Compound	Space group	System	Method	Result
monoclinic SrZnSb	C2/m, monoclinic	-	LDA	electron band mass 0.32 mₑ
tetragonal AgScPbO₄	I4̄, tetragonal	-	SevenNet-l3i5 (machine-learned potential)	second-order elastic constant C44 14.14 GPa; νH 0.405
rhombohedral Mg₃Zn₄S₅Se₂	R3m, rhombohedral	-	MACE-MPA-0 (machine-learned potential)	wavenumber of the lowest-lying optical phonon at the Brillouin zone centre (negative if imaginary) 29.08 cm-1
tetragonal BeZnCd₂S₄	P4̄2m, tetragonal	-	PBEsol+D3(BJ)	harmonic mean of the directional hole effective masses 0.432 mₑ; shear modulus (VRH average) 27.38 GPa; isotropic Young's modulus in the Voigt–Reuss–Hill (VRH) scheme 73.51 GPa; ω_max(Γ) of the simulation cell 507.0 cm-1; νH 0.342; aggregate compressional wave velocity VP 5.047 km s⁻¹
trigonal InGaBP₃	P3m1, trigonal	+1% isotropic strain within the (0001) plane	r2SCAN	ΔE vs. the undeformed cell 1.989 meV atom⁻¹; average in-plane normal stress (+ tensile, − compressive) 1.713 GPa
trigonal TlAl₃P₄	P3m1, trigonal	-	SG4	wavenumber of the lowest-lying optical phonon at the Brillouin zone centre (negative if imaginary) 43.25 cm-1
cubic CsAlH₄ (caesium aluminium hydride)	F4̄3m, cubic	-	HSE06	incompressibility 7 GPa
hexagonal MnCuGa	P6₃/mmc, hexagonal	+2.4% equibiaxial strain in (112̄0), other strain components zero	r2SCAN	average DOS within approximately ±0.2 eV of the Fermi level 0.486 states/eV per atom; spin polarization P close to the Fermi level -53.24 %; largest atomic spin magnetic moment 3.934 Bohr magnetons; ΔE vs. the undeformed cell 11.36 meV atom⁻¹; average in-plane normal stress (+ tensile, − compressive) 5.042 GPa